| compound | symmetry | method | K0 [GPa] |
|---|---|---|---|
| ScPt2Pb | Cmcm | GGA-PBEsol | 118 |